DFT results

* interstitial H near the interface of amorphous HfO2 on amorphous SiO2, 0.1 Å into the amorphous HfO2 from interface 1, bonded to 1 O at charge +1, bonded to 1 Si at charge -1, Fermi level at the VBM of amorphous HfO2, against H2 molecules: DFT-r2SCAN (remark: one site in one model; the H stays a proton, with its electrons on the stack's own atoms; not checked against measurements) defect formation energy in charge state 0 2.20 eV